First-principles data

Crystal & Space group & System & Functional & Remark & Lattice thermal conductivity in its best direction at 300 K by the Boltzmann equation in r2SCAN [W/(m K)] & Mean lattice thermal conductivity with one isotope of each element at 300 K by the Boltzmann equation in r2SCAN [W/(m K)] & Lattice thermal conductivity along a at 300 K by the Boltzmann equation in r2SCAN [W/(m K)] & Lattice thermal conductivity along b at 300 K by the Boltzmann equation in r2SCAN [W/(m K)] & Lattice thermal conductivity along c at 300 K by the Boltzmann equation in r2SCAN [W/(m K)] \\
\hline
AsSSc & P2₁/m & temperature: 300 & DFT-r2SCAN & without scattering by electrons; metallic, and in good metals electrons carry most of the heat; the lattice part leaves out scattering by electrons, so may be too high & 11.69 & 8.79 & 10.92 & 11.69 & 3.68 \\